formula	space group	theory	volume-specific absorption cross-section σ_abs/V of a small sphere in H₂O (400–700 nm) [μm²/μm³]	volume-specific absorption cross-section σ_abs/V of a small sphere in H₂O (700–1350 nm) [μm²/μm³]
hexagonal As1 C2 S1 Ti4	P-6m2	DFT (r2SCAN)	15	5.9